DFT results

hafnium zirconate (HfZrO4) (space group #4), point defect Li_Zr, alloy with an ordered atomic arrangement by DFT-HSE06 => nearest-neighbour Li–O distance, charge state -3 2.01 Å, displacement of Li from the lattice site in charge state -3 0.31 Å
lead zirconate titanate 50/50 (Pb2ZrTiO6) (space group #160), point defect Li_i by DD-RSH-CAM (remark: this charge state isn't settled) => nearest-neighbour Li–O distance, charge state +1 1.97 Å, nearest-neighbour Li–O distance, charge state 0 1.96 Å
rhombohedral barium titanium oxide (space group #160), point defect Li_i by DFT-r2SCAN => nearest-neighbour Li–O distance, charge state +1 1.92 Å
ZrSiO4 (space group I41/amd), Li on Si's site by DFT-HSE06 => nearest-neighbour Li–O distance, charge state +3 1.82 Å, displacement of Li from the lattice site in charge state +3 1.87 Å, nearest-neighbour Li–O distance, charge state +2 1.76 Å, displacement of Li from the lattice site in charge state +2 1.87 Å, nearest-neighbour Li–O distance, charge state +1 1.76 Å, displacement of Li from the lattice site in charge state +1 1.77 Å